CoIn5Y (space group P4/mmm, No. 123)
functional: r2SCAN+rVV10
electronic DOS in a window of about ±0.2 eV centered on the Fermi energy: 0.322 states/eV per atom

CaLaNiRu (space group Amm2, No. 38)
functional: r2SCAN
electronic DOS in a window of about ±0.2 eV centered on the Fermi energy: 0.984 states/eV per atom
Fermi-surface average of vF: 2.194 10⁵ m/s

AlGaHf (space group P-6m2, No. 187)
functional: HSE06
electronic DOS in a window of about ±0.2 eV centered on the Fermi energy: 0.331 states/eV per atom
Fermi-surface average of vF: 7.667 10⁵ m/s

CMo2N3Ta2 (space group Pmm2, No. 25)
functional: PBEsol
electronic DOS in a window of about ±0.2 eV centered on the Fermi energy: 0.333 states/eV per atom
modulus of rigidity (Hill average): 217.6 GPa
E_VRH: 543.2 GPa
Hill-averaged Poisson ratio: 0.249
longitudinal wave speed cL in a polycrystal: 7.294 km/s
transverse wave speed cT in a polycrystalline solid: 4.219 km/s

Cu2Sn (space group Fm-3m, No. 225)
functional: HSE06
electronic DOS in a window of about ±0.2 eV centered on the Fermi energy: 0.330 states/eV per atom
Fermi-surface average of vF: 12.87 10⁵ m/s

Au5Mn (space group P-62m, No. 189), +6.75% shear strain between [0001] and [1-100]
functional: PBEsol
electronic DOS in a window of about ±0.2 eV centered on the Fermi energy: 0.433 states/eV per atom
degree of spin polarisation around EF: -30.34 %
maximum spin magnetic moment on a single atom: 4.061 μB
strain-induced change in total energy: 7.965 meV/atom
shear stress component: 2.025 GPa

LaSc2Si6 (space group P6/mmm, No. 191)
functional: PBEsol
remark: doubtful
electronic DOS in a window of about ±0.2 eV centered on the Fermi energy: 0.502 states/eV per atom

NbTiVW (space group F-43m, No. 216), at 6 GPa
functional: LDA
electronic DOS in a window of about ±0.2 eV centered on the Fermi energy: 1.501 states/eV per atom
Fermi-surface average of vF: 4.183 10⁵ m/s

TaW2NbP4 (space group P-6m2)
functional: HSE06
electronic DOS in a window of about ±0.2 eV centered on the Fermi energy: 0.387 states/eV per atom

LuMo5 (space group P4/mmm, No. 123)
functional: HSE06
electronic DOS in a window of about ±0.2 eV centered on the Fermi energy: 0.622 states/eV per atom

CSiSn (space group P-3m1, No. 164), +3% uniaxial strain along [1-100]
functional: LDA
electronic DOS in a window of about ±0.2 eV centered on the Fermi energy: 0.112 states/eV per atom

HfPtSe3Te (space group P3m1, No. 156), +0.75% biaxial strain in the (0001) plane
functional: rVV10
electronic DOS in a window of about ±0.2 eV centered on the Fermi energy: 0.177 states/eV per atom
strain-induced change in total energy: 1.121 meV/atom
average of the two in-plane principal stresses (tension taken as positive): 0.942 GPa

CsCdBi (space group P4/nmm)
functional: PBEsol
electronic DOS in a window of about ±0.2 eV centered on the Fermi energy: 0.135 states/eV per atom

BNaO4V (space group I-4, No. 82)
functional: PBEsol
electronic DOS in a window of about ±0.2 eV centered on the Fermi energy: 0.410 states/eV per atom
degree of spin polarisation around EF: 100 %
maximum spin magnetic moment on a single atom: 0.777 μB

Hf2RhZr (space group P4/mmm, No. 123), +1.6% uniaxial strain along [110], other dimensions held
functional: r2SCAN+SOC
electronic DOS in a window of about ±0.2 eV centered on the Fermi energy: 0.901 states/eV per atom
Fermi-surface average of vF: 3.413 10⁵ m/s
strain-induced change in total energy: 3.218 meV/atom
uniaxial stress (tension positive): 3.155 GPa

CuSnTi (space group P63mc, No. 186)
functional: HISS
electronic DOS in a window of about ±0.2 eV centered on the Fermi energy: 0.341 states/eV per atom

Pd2PtV (space group P4/mmm, No. 123)
functional: HSE06
electronic DOS in a window of about ±0.2 eV centered on the Fermi energy: 0.419 states/eV per atom
degree of spin polarisation around EF: 29.81 %
maximum spin magnetic moment on a single atom: 1.719 μB

tetragonal rutile O2V
functional: SCAN
electronic DOS in a window of about ±0.2 eV centered on the Fermi energy: 0.452 states/eV per atom
degree of spin polarisation around EF: 100 %
maximum spin magnetic moment on a single atom: 1.112 μB

1T-PdSe2 (space group P-3m1), -1% uniaxial strain along [0001]
functional: SCAN
electronic DOS in a window of about ±0.2 eV centered on the Fermi energy: 0.363 states/eV per atom
Fermi-surface average of vF: 5.046 10⁵ m/s

ordered Zr0.5Ti0.5Te2 (space group P2/m, No. 10), -3% uniaxial strain along [001]
functional: r2SCAN+rVV10
remark: doubtful
electronic DOS in a window of about ±0.2 eV centered on the Fermi energy: 0.307 states/eV per atom

AsLaPt (space group I41md, No. 109), +1.5% biaxial strain in the (110) plane
functional: PBEsol
electronic DOS in a window of about ±0.2 eV centered on the Fermi energy: 0.494 states/eV per atom
strain-induced change in total energy: 5.838 meV/atom
average of the two in-plane principal stresses (tension taken as positive): 2.722 GPa

CuIn2PtTi2 (space group P-6m2, No. 187)
functional: r2SCAN
electronic DOS in a window of about ±0.2 eV centered on the Fermi energy: 0.748 states/eV per atom
direction-averaged Drude plasma frequency: 4.282 eV
intraband plasma energy for polarisation parallel to the basal plane: 2.820 eV
intraband plasma energy for polarisation parallel to the c axis: 6.252 eV
direction-averaged resistivity scaling figure of merit (ρ0λ): 10.79 10⁻¹⁶ Ω m²
basal-plane ρλ: 22.80 10⁻¹⁶ Ω m²

Ge2PbSn (space group Pmc21, No. 26), +1.6% biaxial strain in the (001) plane, other dimensions held
functional: r2SCAN
electronic DOS in a window of about ±0.2 eV centered on the Fermi energy: 0.069 states/eV per atom
strain-induced change in total energy: 5.641 meV/atom
average of the two in-plane principal stresses (tension taken as positive): 1.811 GPa

Pd2Sc3SiZn3 (space group P-62m, No. 189)
functional: optB88-vdW
remark: doubtful
electronic DOS in a window of about ±0.2 eV centered on the Fermi energy: 0.520 states/eV per atom